Simulation summary

formula, system, theory, remark, electron affinity (EA) [eV]
ZrPtS2Se2, "atomically thin sheet, uniaxially strained by +1.5% along a shortest lattice vector", HSE06@PBE, doubtful, 5.04
WMoS2Se2, "atomically thin sheet, isotropic in-plane strain of +0.75%", DFT (LDA), -, 4.27